Calculated properties

r2SCAN run on Ag8Y3 in C2/m finished: Y 4d partial density of states at the Fermi level per eV per Y atom = 0.96, Ag 4d partial density of states at the Fermi level per eV per Ag atom = 0.046
r2SCAN run on RuCo3Hf4 in I4/mmm finished: Hf 5d partial density of states at the Fermi level per eV per Hf atom = 0.50, Co 3d partial density of states at the Fermi level per eV per Co atom = 0.19, Ru 4d partial density of states at the Fermi level per eV per Ru atom = 0.17
r2SCAN run on Al5Ga2 in R-3m finished: Ga 4s partial density of states at the Fermi level per eV per Ga atom = 0.11, Ga 4p partial density of states at the Fermi level per eV per Ga atom = 0.25, Al 3p partial density of states at the Fermi level per eV per Al atom = 0.26
r2SCAN run on Au5Ag2Sr4 in P2/m finished: Sr 4d partial density of states at the Fermi level per eV per Sr atom = 0.39, Ag 4d partial density of states at the Fermi level per eV per Ag atom = 0.030, Au 5d partial density of states at the Fermi level per eV per Au atom = 0.040
r2SCAN run on Cu6Ca3As5 in Pmmn finished: Ca 3d partial density of states at the Fermi level per eV per Ca atom = 0.14, Cu 3d partial density of states at the Fermi level per eV per Cu atom = 0.15, As 4s partial density of states at the Fermi level per eV per As atom = 0.020, As 4p partial density of states at the Fermi level per eV per As atom = 0.44
r2SCAN run on WV in Cmmm finished: V 3d partial density of states at the Fermi level per eV per V atom = 1.19, W 5d partial density of states at the Fermi level per eV per W atom = 0.41
r2SCAN run on FeRu2Ir9 in P4/mmm finished: Fe 3d partial density of states at the Fermi level per eV per Fe atom = 0.56, Ru 4d partial density of states at the Fermi level per eV per Ru atom = 1.04, Ir 5d partial density of states at the Fermi level per eV per Ir atom = 0.64
r2SCAN run on Tb in Im-3m finished: Tb 5d partial density of states at the Fermi level per eV per Tb atom = 2.03
r2SCAN run on MgScY2 in P4/mmm finished: Y 4d partial density of states at the Fermi level per eV per Y atom = 0.93, Sc 3d partial density of states at the Fermi level per eV per Sc atom = 0.89
r2SCAN+rVV10 run on PmPo in Fm-3m finished: Pm 5d partial density of states at the Fermi level per eV per Pm atom = 1.05, Po 6p partial density of states at the Fermi level per eV per Po atom = 0.087
r2SCAN run on ZrHfB3 in Cmcm finished: Hf 5d partial density of states at the Fermi level per eV per Hf atom = 0.59, Zr 4d partial density of states at the Fermi level per eV per Zr atom = 0.29, B 2p partial density of states at the Fermi level per eV per B atom = 0.069
r2SCAN run on NiCo2Sc5 in I4/mcm finished: Sc 3d partial density of states at the Fermi level per eV per Sc atom = 0.61, Co 3d partial density of states at the Fermi level per eV per Co atom = 0.50, Ni 3d partial density of states at the Fermi level per eV per Ni atom = 0.19
r2SCAN+rVV10 run on YbCdO2H2Br2 in P3m1 finished: Yb 5d partial density of states at the Fermi level per eV per Yb atom = 0.038, Yb 4f partial density of states at the Fermi level per eV per Yb atom = 2.95, Cd 4d partial density of states at the Fermi level per eV per Cd atom = 0.00, O 2p partial density of states at the Fermi level per eV per O atom = 0.013, H 1s partial density of states at the Fermi level per eV per H atom = 0.004, Br 4p partial density of states at the Fermi level per eV per Br atom = 0.022
r2SCAN run on Zn2Pt2Y in P2_1/m finished: Y 4d partial density of states at the Fermi level per eV per Y atom = 0.62, Pt 5d partial density of states at the Fermi level per eV per Pt atom = 0.18, Zn 3d partial density of states at the Fermi level per eV per Zn atom = 0.008
r2SCAN run on SnTi2P in R3m finished: Ti 3d partial density of states at the Fermi level per eV per Ti atom = 1.15, Sn 5s partial density of states at the Fermi level per eV per Sn atom = 0.008, Sn 5p partial density of states at the Fermi level per eV per Sn atom = 0.24, P 3p partial density of states at the Fermi level per eV per P atom = 0.029
r2SCAN+rVV10 run on AuBa2As2 in C2/m finished: Ba 5d partial density of states at the Fermi level per eV per Ba atom = 0.027, Au 5d partial density of states at the Fermi level per eV per Au atom = 0.013, As 4s partial density of states at the Fermi level per eV per As atom = 0.009, As 4p partial density of states at the Fermi level per eV per As atom = 0.041
r2SCAN run on CuZr6O in P-1 finished: Zr 4d partial density of states at the Fermi level per eV per Zr atom = 0.83, Cu 3d partial density of states at the Fermi level per eV per Cu atom = 0.18, O 2p partial density of states at the Fermi level per eV per O atom = 0.039
r2SCAN run on MnAu4In in P4/mmm finished: Mn 3d partial density of states at the Fermi level per eV per Mn atom = 0.20, Au 5d partial density of states at the Fermi level per eV per Au atom = 0.060, In 5s partial density of states at the Fermi level per eV per In atom = 0.19, In 5p partial density of states at the Fermi level per eV per In atom = 0.24
r2SCAN run on BiGaIn4 in P4/mmm finished: In 5s partial density of states at the Fermi level per eV per In atom = 0.12, In 5p partial density of states at the Fermi level per eV per In atom = 0.29, Ga 4s partial density of states at the Fermi level per eV per Ga atom = 0.075, Ga 4p partial density of states at the Fermi level per eV per Ga atom = 0.34, Bi 6s partial density of states at the Fermi level per eV per Bi atom = 0.035, Bi 6p partial density of states at the Fermi level per eV per Bi atom = 0.49
r2SCAN run on ZnPtPdBa in R3m finished: Ba 5d partial density of states at the Fermi level per eV per Ba atom = 0.46, Pd 4d partial density of states at the Fermi level per eV per Pd atom = 0.18, Pt 5d partial density of states at the Fermi level per eV per Pt atom = 0.20, Zn 3d partial density of states at the Fermi level per eV per Zn atom = 0.013
r2SCAN run on TaY5N6 in C2/m finished: Y 4d partial density of states at the Fermi level per eV per Y atom = 0.26, Ta 5d partial density of states at the Fermi level per eV per Ta atom = 0.50, N 2p partial density of states at the Fermi level per eV per N atom = 0.071
r2SCAN run on SnAu2La2Si in P3m1 finished: La 5d partial density of states at the Fermi level per eV per La atom = 0.62, La 4f partial density of states at the Fermi level per eV per La atom = 0.046, Au 5d partial density of states at the Fermi level per eV per Au atom = 0.039, Sn 5s partial density of states at the Fermi level per eV per Sn atom = 0.007, Sn 5p partial density of states at the Fermi level per eV per Sn atom = 0.15, Si 3p partial density of states at the Fermi level per eV per Si atom = 0.16
r2SCAN run on Sr2Mo2N5 in Pmm2 finished: Sr 4d partial density of states at the Fermi level per eV per Sr atom = 0.13, Mo 4d partial density of states at the Fermi level per eV per Mo atom = 0.77, N 2p partial density of states at the Fermi level per eV per N atom = 0.11
r2SCAN run on LiPu4Tl5 in P4/mmm finished: Pu 6d partial density of states at the Fermi level per eV per Pu atom = 0.43, Pu 5f partial density of states at the Fermi level per eV per Pu atom = 1.81, Tl 6s partial density of states at the Fermi level per eV per Tl atom = 0.037, Tl 6p partial density of states at the Fermi level per eV per Tl atom = 0.30